{"compound": "BaSrHf2Pd4Bi4", "space_group": "R3m", "method": "PBE", "remark": "doubtful: it includes the strain energy of another functional's geometry", "formation energy [eV/atom]": -0.61}